Task: estimate the r2SCAN+rVV10 result for a neutral S vacancy (V_S) (site 2 of 2) in Mg3S2Se [No. 9] (48-atom cell, from the pure elements).
Answer: E_f 4.88 eV

Task: estimate the MACE-MPA-0 (machine-learned potential) result for a neutral Mn vacancy (V_Mn) (next to 6 Mn) in Mn8Nb3Si [No. 156] (36-atom cell, from the pure elements).
Answer: E_f 1.78 eV